First-principles data

FeCo (space group R-3m) was studied in DFT-LDA, where its density of states within about 0.2 eV of the Fermi energy equals 1.897 states/eV per atom, its average electron speed at the Fermi level equals 2.437 10⁵ m/s, its spin polarization near the Fermi level equals 15.94 % and its maximum spin magnetic moment on a single atom equals 1.749 μ_B. Measurements on Fe0.5Co0.5 (B2, Pm-3m) find an ordered moment of 3 μB (for Fe, ordered alloy, approximate value, polarised neutron diffraction).